Calculated properties

HSE06 on r²SCAN geometries run on amorphous InGaZnO₄ with a low mass density of 5.24 g cm⁻³, O atom (bonded to 1 In and 2 Ga; 3.07 Å from the defect) at an O vacancy (charge +2; the missing O was bonded to 2 In and 1 Ga; nearest metals In at 2.4 Å, Ga at 2.5 Å, In at 2.6 Å, Ga at 3.2 Å and In at 3.4 Å) (remark: such values missed their lab check; a learned potential made the glass) finished: ¹⁷O quadrupolar coupling constant C_Q = 5.19 MHz